Simulation summary

The (10-10) surface of Ti6AlGe (P-6m2) was studied in r2SCAN, where its surface energy equals 2.0 J/m^2.
Within r2SCAN, a (10-14)-oriented rhombohedral KGdN2H2 surface (R-3m) is found to have a surface energy of 0.2 J/m^2.
Within r2SCAN, a (01-11)-oriented trigonal HfTiMo surface (P3m1) is found to have a surface energy of 2.0 J/m^2.
Within r2SCAN, a (111)-oriented cubic PtCuBe2 surface (Fm-3m) is found to have a surface energy of 1.7 J/m^2.
a (001)-oriented monoclinic Rb13K4CuC18O18N18 surface (C2) was studied in r2SCAN, where its surface energy equals 0.3 J/m^2.
a (100)-oriented tetragonal La2MnO4 surface (P4_2/ncm) (another cut) was studied in r²SCAN+U, where its surface energy equals 0.8 J/m^2.
Within r²SCAN+rVV10, a (120)-oriented orthorhombic NiIn8Se6 surface (Pnnm) (no spin) is found to have a surface energy of 0.5 J/m^2.
Within r2SCAN, a (10-14)-oriented rhombohedral CaThSb2 surface (R-3m) is found to have a surface energy of 0.6 J/m^2.
Within r²SCAN+rVV10, a (10-13)-oriented trigonal BaLa2GeSe2 surface (P-3m1) is found to have a surface energy of 0.8 J/m^2.
Within r2SCAN, a (10-17)-oriented rhombohedral LiSn4Se8 surface (R-3m) is found to have a surface energy of 0.3 J/m^2.
a (110)-oriented tetragonal Mo5Ge3 surface (I4/mcm) was studied in r2SCAN, where its surface energy equals 1.7 J/m^2.
Within r2SCAN, a (116)-oriented tetragonal SmFe2Si2 surface (I4/mmm) (no spin) is found to have a surface energy of 2.0 J/m^2.
Within r2SCAN, a (30-31)-oriented hexagonal IrB surface (P-6m2) is found to have a surface energy of 2.1 J/m^2.
Within r²SCAN+rVV10, a (110)-oriented cubic Ag6Al8S15 surface (F23) is found to have a surface energy of 0.3 J/m^2.
Within r2SCAN, a (001)-oriented tetragonal Cu2PdMoTe4 surface (P-42m) is found to have a surface energy of 0.5 J/m^2.
Within r2SCAN, a (112)-oriented cubic Zr6In2C surface (Fm-3m) is found to have a surface energy of 1.8 J/m^2.